Calculated properties

When alpha-cristobalite SiO₂ in P4₁2₁2 is calculated with r²SCAN, the energy relative to the I-42d structure is 0.970 meV/atom.